Simulation summary

crystal & symmetry & case & theory & remark & result \\
\hline
L12 YPt3 & - & - & PBEsol & without LO-TO splitting & maximum zone-center phonon frequency (no LO-TO splitting) 204 cm⁻¹ \\
ordered Ga0.25Al0.75N & P3m1, #156 & uniaxial strain ε = +0.8% along [0001] & PBEsol & - & mean ε_trans -0.156 % \\
δ-tungsten mononitride & - & at 16 gigapascals & PBEsol & - & lowest optical phonon frequency at Γ (imaginary shown as negative) 507.1 cm⁻¹ \\
Sn4S7Se & Cm & +1.5% biaxial strain in the (100) plane & SevenNet-l3i5+D3(BJ) (machine-learned potential) & - & ΔE vs. the undeformed cell 4.216 meV/atom; mean in-plane stress σ_∥ (positive = tensile) 1.884 GPa \\
Zn2SnSiO6 & P21/c & - & rigid-ion Morse (force field) & - & compression modulus 197 GPa \\
VWN2 & Imm2 & -2% biaxial strain in the (010) plane & PBEsol & - & unit-cell edge length a 2.746 angstrom; cell length b 5.524 angstrom; cell length c 4.736 angstrom; density 12.15 g/cm³; avg. NN distance r_NN 2.097 angstrom; shortest N–neighbor distance in the first coordination shell 2.096 angstrom \\
SnSi7Ge8 & P-4m2 & at 2 GPa & LAK & - & volume per atom 22.5 Å³/atom \\
In3GaSe2S2 & P3m1, #156 & (0001) plane strained biaxially by +3%, remaining dimensions unchanged & PBE+D3(BJ) & - & directional harmonic mean hole mass ⟨1/m_h*⟩⁻¹ 0.342 m_e; ΔE vs. the undeformed cell 12.32 meV/atom; mean in-plane stress σ_∥ (positive = tensile) 2.522 GPa \\